First-principles data

| crystal | symmetry | case | functional | E_vac − E_CBM [eV] |
|---|---|---|---|---|
| (01-12)-oriented rhombohedral Au1 Cr1 S2 surface | R-3m, No. 166 | S termination above AuCr, from the bulk band edges | HSE06 | 4.23 |
| Rb2Ni(H2P2O7)2·2H2O | P-1 | (100) surface, ending in O over H, from the bulk band edges | r2SCAN+U | 1.64 |
| (1 1 0)-oriented orthorhombic Al1 B3 Ca1 O7 surface | Cmme, No. 67 | half a layer of BO termination above O, from the bulk band edges | r2SCAN | 2.35 |
| C7H5LaO7S | P-1 | (100) surface, ending in H (out of 4 H) over H, O, O, O, C, 3 H (out of 4 H) and LaO, from the bulk band edges | r2SCAN+rVV10 | 2.98 |
| Ba3CaRu2O9 | P63/mmc | (0001) surface, ending in half a plane of Ca over 3 O, from the bulk band edges | r2SCAN | 1.66 |
| Na2Pd3O4 | Immm | (013) surface, ending in NaO over Pd, from the bulk band edges | r2SCAN | 3.26 |
| rhombohedral Sr2NBr (strontium nitride bromide) | R-3m, No. 166 | (0001)-oriented surface, half a layer of Br termination above Sr, from the bulk band edges | r2SCAN | 2.99 |
| (0 0 1)-oriented tetragonal Al2 O6 W1 surface | P4_2/mnm, No. 136 | AlO2 termination above WO2, from the bulk band edges | r2SCAN | 3.62 |